crystal, space group, case, theory, remark, calculated smallest direct gap [eV]
LaBiO2Te, I4mm, "(100) surface, 4.0 Å film", HSE03, -, 2.113
Sn2Ge3C, Imm2, "(100) surface, 7.8 Å film", PBEsol, doubtful: the gap is so narrow that the bands may be crossed or inverted, 0.282
Al₂GeS, I4̄2d, "(1 1 0)-oriented surface, 3.9 Å thick", GW (G₀W₀@r2SCAN), -, 3.141
CaBi2O4, C2/m, "(001) surface, 12.2 Å film", HSE06, -, 3.392
PbHg4Se5, Imm2, "(100) surface, 8.8 Å film", HISS, -, 1.753
CsAsF4, C2, -, BLYP, -, 4.890
ordered ZnS₀.₂Te₀.₈, Imm2, "(1 0 0)-oriented surface, 4.2 Å thick", LDA, -, 2.539
ScGaN2, Cm, "(010) surface, 8.4 Å film", SG4, -, 1.727
ScSeS, C2/m, "(0 0 1)-oriented surface, 15.1 Å thick", HSE06, -, 2.046
In2Te5, C2/m, "sheet, 3 layers", HSE06+D3, -, 1.817
GaBiTe₂, R3̄m, "(101̄0)-oriented surface, 5.1 Å thick", r²SCAN, -, 0.298
Ag2HgSI2, Cmc21, "(100) surface, 20.3 Å film", HSE06, -, 2.457